* Co1 Sb1 Zn1 [Pnma]: r2SCAN electric field gradient Vzz at Co -1.60 ×10²¹ V/m², (Vxx − Vyy)/Vzz at the Co site 0.84, magnitude of e²qQ/h at the Co site 16.2 MHz, highest-frequency Co NQR line 3.22 MHz, electric field gradient Vzz at Zn -5.58 ×10²¹ V/m², (Vxx − Vyy)/Vzz at the Zn site 0.74